Calculated properties

DFT (r2SCAN) run on monoclinic K3Co5S9 (Cm) finished: heat of formation = -0.64 eV per atom
DFT (r2SCAN) run on monoclinic TlAgCuO4 (C2/c) finished: D_calc = 8.84 g/cc, atomisation energy per atom = 3.43 eV per atom
DFT (r2SCAN) run on La3Ge (Cmcm) finished: D_calc = 6.20 g/cc, atomisation energy per atom = 4.46 eV per atom
DFT-PBEsol run on tetragonal ThOs2Be2 (I4/mmm) finished: D_calc = 13.49 g/cc, density of states at the Fermi energy = 0.54 per eV per atom
DFT (r2SCAN) run on rhombohedral PtBi2I (R-3m), treated as non-magnetic finished: heat of formation = -0.31 eV per atom
r²SCAN+U run on rhombohedral Lu4V3ReO14 (R-3m) finished: largest atom-resolved magnetic moment = 1.21 Bohr magnetons, μ_0M_s = 0.28 T, energy of the lowest non-ferromagnetic order relative to the ferromagnetic state = 27.1 meV per magnetic atom
DFT-PBEsol run on cubic perovskite SrCrO3 finished: D_calc = 5.77 g/cc, density of states at the Fermi energy = 0.45 per eV per atom
DFT (r2SCAN) run on monoclinic K4CrMoO8 (P2_1/m) finished: D_calc = 2.93 g/cc, formation energy ΔEcp relative to the most competing phases = 11 meV per atom, atomisation energy per atom = 4.72 eV per atom
DFT (r2SCAN) run on CuMnFeO4 (Imma) finished: largest atom-resolved magnetic moment = 3.55 Bohr magnetons, μ_0M_s = 0.00 T, energy of the lowest non-ferromagnetic order relative to the ferromagnetic state = -113 meV per magnetic atom
DFT (r2SCAN) run on As2SeS2 (Cm) finished: net magnetization = 0.00 μB per atom
the RPA on formation and cohesion (on PBEsol's orbitals) run on LaGaSn (P3m1) (remark: from white Sn) finished: energy of formation from the elements within the RPA = -0.78 eV per atom
DFT (r2SCAN) run on tetragonal Li3CuS2 (P-4m2) finished: D_calc = 2.80 g/cc, formation energy ΔEcp relative to the most competing phases = 19 meV per atom, atomisation energy per atom = 3.59 eV per atom
DFT (r2SCAN) run on tetragonal Tl2PtBr4 (P4/mmm) finished: heat of formation = -0.72 eV per atom
DFT-PBE run on monoclinic Na5SiAs3 (C2/m), treated as non-magnetic finished: D_calc = 2.67 g/cc, atomisation energy per atom = 2.49 eV per atom
DFT (r2SCAN) run on PrCo4Ni (P-6m2) finished: D_calc = 8.40 g/cc, formation energy ΔEcp relative to the most competing phases = 82 meV per atom, density of states at the Fermi energy = 0.63 per eV per atom
r²SCAN+rVV10 run on tetragonal KCl2 (I4/mmm) finished: net magnetization = 0.00 μB per atom